- BaTi6O13 (P-1, No. 2): r2SCAN second-order elastic constant C45 -1.2 GPa, second-order elastic constant C46 -5.2 GPa, second-order elastic constant C56 3.3 GPa
- AuSc6S4 (Cmcm, No. 63): r2SCAN second-order elastic constant C11 164 GPa, second-order elastic constant C12 83.6 GPa, second-order elastic constant C13 52.1 GPa, second-order elastic constant C22 152 GPa, second-order elastic constant C23 64.7 GPa, second-order elastic constant C33 181 GPa
- MgAl2TeO6 (C2/c, No. 15): r2SCAN second-order elastic constant C44 82.8 GPa, second-order elastic constant C55 62.6 GPa, second-order elastic constant C66 61.5 GPa, second-order elastic constant C15 -1.7 GPa, second-order elastic constant C25 19.7 GPa, second-order elastic constant C35 20.0 GPa
- Ag2SiS3 (Cmc2_1, No. 36): r2SCAN second-order elastic constant C11 61.8 GPa, second-order elastic constant C12 51.4 GPa, second-order elastic constant C13 37.7 GPa, second-order elastic constant C22 92.0 GPa, second-order elastic constant C23 54.9 GPa, second-order elastic constant C33 91.7 GPa
- Sc3O3N (P21/m): r2SCAN second-order elastic constant C46 0.5 GPa
- Pr2Cu2O5 (Pbam, No. 55): r2SCAN second-order elastic constant C11 144 GPa, second-order elastic constant C12 119 GPa, second-order elastic constant C13 116 GPa, second-order elastic constant C22 214 GPa, second-order elastic constant C23 86.8 GPa, second-order elastic constant C33 306 GPa
- LaMgAu4Sn2 (R-3m, No. 166): r2SCAN second-order elastic constant C11 125 GPa, second-order elastic constant C12 69.9 GPa, second-order elastic constant C13 61.6 GPa, second-order elastic constant C33 92.5 GPa, second-order elastic constant C44 5.6 GPa, second-order elastic constant C14 -9.0 GPa
- TiCu3Zn4 (P4/mmm, No. 123): r2SCAN second-order elastic constant C11 197 GPa, second-order elastic constant C12 61.3 GPa, second-order elastic constant C13 112 GPa, second-order elastic constant C33 142 GPa, second-order elastic constant C44 93.9 GPa, second-order elastic constant C66 41.3 GPa
- Y2SnTe4 (C2/m, No. 12): r2SCAN+rVV10 second-order elastic constant C46 2.4 GPa
- Y8CoCu2 (C2/m, No. 12): r2SCAN second-order elastic constant C11 80.0 GPa, second-order elastic constant C12 33.9 GPa, second-order elastic constant C13 40.9 GPa, second-order elastic constant C22 87.8 GPa, second-order elastic constant C23 33.8 GPa, second-order elastic constant C33 83.7 GPa
- Ba2InAlSe5 (Cmc2_1, No. 36): r2SCAN+rVV10 second-order elastic constant C44 16.7 GPa, second-order elastic constant C55 29.5 GPa, second-order elastic constant C66 25.7 GPa
- Ba2BiFeS5 (Pnma, No. 62): r2SCAN+rVV10 second-order elastic constant C44 34.5 GPa, second-order elastic constant C55 18.5 GPa, second-order elastic constant C66 20.0 GPa